Calculated properties

| Crystal | System | Functional | Remark | Defect charge state in electronic equilibrium with the electrode [e] | Bader electrons gained by the electrode from the defect | Bader charge of the La atom [e] | Shortest interatomic distance from the La atom to a bonded neighbor, O [Å] |
|---|---|---|---|---|---|---|---|
| substitutional La on the Hf site in an a-HfO2/a-SiO2 stack between TiN(001) electrodes with an excess of 1.7 O per nm² | 8.7 Å from the electrode's outer plane at interface 1 (with the amorphous HfO2) and 3.5 Å from the boundary between the oxides, in the amorphous HfO2, at a site bonded to 7 O, 8.6×10¹³ per cm² | DFT-r2SCAN | one site in one model | -1 | -0.42 | 2.11 | 2.310 |